DD-PBE0 on HSE06 geometries gives the W_In–Va_In complex in bixbyite indium oxide (charge +1, spin 1/2, on the In site with 6 O at a mean 2.18 Å and the In site with 6 O at a mean 2.19 Å, about C1 symmetry, nucleus: In with 6 O at 2.07 to 2.30 Å, 2.3 Å from the atom with the most spin) (remark: this charge is never the stable one) a quadrupole coupling eQVzz/h of ¹¹⁵In of 106 MHz and a net spin on the atom (in its Voronoi cell) of -0.006 electrons.